Simulation summary

r²SCAN predicts that SmMoO4Cl (C2/m) has a C46 of 2.8 GPa.

HSE06 gives Rh2PdTe4 (C2/m, monoclinic) a calculated Eg^SOC of 0.00 eV.

HSE06 gives SmLa3Cs4Se8 (R-3m, rhombohedral) (remark: 4f levels left out) a calculated band gap Eg of 2.80 eV.

r²SCAN predicts that NbSnF6 (C2/m, monoclinic) has a mean Bader atomic volume of tin of 20.9 Å3, a mean Bader atomic volume of niobium of 10.7 Å3 and a mean Bader atomic volume of fluorine of 17.3 Å3.